Computed values

Task: estimate the r2SCAN+rVV10 result for Sn4Zn4Te5Se3 (space group Cmm2).
Answer: density of states within about 0.4 eV of the Fermi level 0.098 states/eV per atom

Task: estimate the HSE06 result for a sodium substitutional on potassium (NaK) in ordered Cs2.5K0.5Bi (space group P-6m2) (1 in 4).
Answer: substitution energy 0.20 eV

Q: What does LDA give for a sheet of YBr3?
A: The ionization energy is 7.51 eV.

Task: estimate the HSE06 result for H4NCl (space group P-43m).
Answer: lattice constant a 3.855 Å, density 1.550 g/cm³, mean distance to the nearest neighbour 1.244 Å and mean distance from Cl to its 4 nearest neighbours 2.308 Å
When H4NCl (sal ammoniac, α) is measured, the density is 1.53 g/cm³.

Q: What does r2SCAN give for the (11-20) surface of RhPd2In6 (space group P-3m1) (8.9 Å film)?
A: The surface energy is 0.93 J/m².

Task: estimate the PET-OMAD-S (machine-learned potential) result for BiSb3W2O12 (space group Cm) (remark: doubtful: the cell and its end members may not have kept one structure).
Answer: energy of mixing from Bi2WO6 and Sb2WO6 in the C2/m structure 5.304 meV/atom

Task: estimate the HSE12s result for neutral interstitial strontium (Sr_{i}) in SrCa2PbTe4 (space group P2/m) (32-atom cell).
Answer: computed widest gap near the Fermi level 1.093 eV and computed gap between filled and empty levels 1.093 eV

Q: What does r2SCAN give for the neutral scandium vacancy (VSc) (site 5 of 6) in Sc6InAlN8 (space group Cm) (32-atom cell, from the pure elements)?
A: The formation energy is 10.11 eV.

Task: estimate the r2SCAN result for Mn substituting for Mg in MgZr3Ti2 (space group P4/mmm) (1 in 4).
Answer: density of states within about 0.4 eV of the Fermi level 1.129 states/eV per atom, spin polarisation near the Fermi level -1.39 %, net spin moment of the cell 4.239 μB and largest spin moment on one atom 4.364 μB

Q: What does r2SCAN give for a cobalt substitutional on nickel (CoNi) in YNi3Cu2 (space group P6/mmm) (1 in 18) (remark: doubtful)?
A: The substitution energy is 0.43 eV.

Task: estimate the PBEsol result for neutral interstitial tungsten (W_{i}) in Li2WF6 (space group P-31m) (27-atom cell) (remark: doubtful: the average over energy may be far from the value at the Fermi level itself, and can even change the other way).
Answer: density of states within about 0.4 eV of the Fermi level 0.496 states/eV per atom

Q: What does HSE06 give for the (100) surface of Rb2CuAuCl6 (space group I4/mmm) (14.0 Å film)?
A: The computed band gap is 1.58 eV.

Q: What does r2SCAN give for the (110) facet of ScIrBi (space group F-43m) (6.8 Å film)?
A: The surface energy is 1.19 J/m².

Q: What does HSE06 give for Ti2FePt (space group P4/mmm) (remark: doubtful: it includes the strain energy of another functional's geometry)?
A: The formation energy is -0.40 eV per atom.

Task: estimate the PBEsol result for La6Rh10Pt2Ga3As9 (space group P2) (far pair) (remark: doubtful: the cells may differ in a second way, such as a distortion that only some of them made, so their differences needn't come from the stated change).
Answer: interaction energy of the pair (negative for attraction) -0.457 eV

Q: What does PBEsol give for InGa3N2Sb2 (space group R3m)?
A: The formation energy is 0.18 eV per atom.

Task: estimate the r2SCAN result for a lead substitutional on silicon (PbSi) in Mn5Si3-type Y5Si3 (1 in 12).
Answer: lattice constant a 8.502 Å, lattice constant c 6.423 Å, mean distance from the doped site to its 11 nearest neighbours 3.288 Å and change in volume per atom 1.534 %

Q: What does MACE-MPA-0 (machine-learned potential) give for the neutral cerium vacancy (VCe) in CeNiGa6 (space group P4/mmm) (32-atom cell, from the pure elements)?
A: The formation energy is 2.99 eV.

Q: What does HSE06 give for a slab model of the (11-20) surface of platinum monoboride (PtB) (about 9 Å thick, with Pd for the outermost Pt)?
A: The computed band gap is 0.00 eV.

Q: What does r2SCAN give for the (10-10) facet of Sc4Ru3Ga (space group R-3m) (6.5 Å film)?
A: The density of states within about 0.2 eV of the Fermi level is 0.621 states/eV per atom.

Q: What does r2SCAN give for the (110) facet of Zr2AuB2 (space group Cmmm) (9.1 Å film)?
A: The density of states within about 0.2 eV of the Fermi level is 0.572 states/eV per atom.

Task: estimate the MACE-MPA-0 (machine-learned potential) result for the (110) facet of Hf2NbCN2 (space group I4mm) (11.2 Å film).
Answer: surface energy 1.54 J/m²

Q: What does PBEsol give for a neutral Ca-on-Ge antisite in CaGeO3 (space group C2/c) (40-atom cell) (remark: doubtful)?
A: The largest spin moment on one atom is 0.568 μB.

Q: What does r2SCAN give for a neutral La vacancy (site 1 of 2) in La8Ge5As (space group I-4) (28-atom cell)?
A: The mean outward shift of the defect site's first shell of neighbours is 0.000 Å and the largest shift of a host atom is 0.419 Å.

Q: What does HSE06 give for the (110) facet of B2 ScIr (space group Pm-3m) (6.8 Å film) (remark: doubtful: it includes the strain energy of another functional's geometry)?
A: The surface energy is 2.12 J/m².

Q: What does r2SCAN give for the neutral niobium vacancy (VNb) (site 2 of 5) in Nb14MoRh (space group P4/mmm) (32-atom cell)?
A: The mean outward shift of the defect site's first shell of neighbours is -0.088 Å and the largest shift of a host atom is 0.091 Å.

Task: estimate the HSE06 result for BaBeAsH (space group P3m1).
Answer: elastic constant C44 49.09 GPa, Poisson's ratio (Hill average) 0.194, longitudinal speed of sound in a polycrystal 4.796 km/s, transverse speed of sound in a polycrystal 2.955 km/s and elastic Debye temperature 368.7 K

Q: What does HISS give for NbCu2 (space group P6/mmm)?
A: The density of states within about 0.2 eV of the Fermi level is 0.191 states/eV per atom and the mean Fermi velocity is 7.032 10⁵ m/s.

Q: What does M08-SO give for the neutral arsenic vacancy (VAs) in Ga3P2As (space group P63mc) (36-atom cell)?
A: The computed gap between filled and empty levels is 0.000 eV and the largest spin moment on one atom is 0.153 μB.

Task: estimate the MVS result for the (100) surface of La2Pd2In (space group P4/mbm) (3.9 Å film) (remark: doubtful).
Answer: density of states within about 0.2 eV of the Fermi level 0.834 states/eV per atom

Task: estimate the r2SCAN result for a nitrogen substitutional on oxygen (NO) in Ru4Cu3O12 (space group Im-3) (1 in 24).
Answer: lattice constant a 7.305 Å, mean distance from the doped site to its 3 nearest neighbours 1.861 Å and change in volume per atom -0.004 %

Task: estimate the HSE06 result for the (11-20) surface of Ge3C (space group R-3m) (3.6 Å film) (remark: doubtful: it includes the strain energy of another functional's geometry).
Answer: surface energy 0.61 J/m²